Calculated properties

rev-vdW-DF2 predicts that BCl$_{3}$(ads) on Cu(111) has a shortest interfacial Cl–Cu bond, adsorbate Cl to surface Cu of 2.48 Å, a shortest interfacial B–Cu bond, adsorbate B to surface Cu of 2.34 Å and an intra-adsorbate Cl–B bond length of 1.87 Å.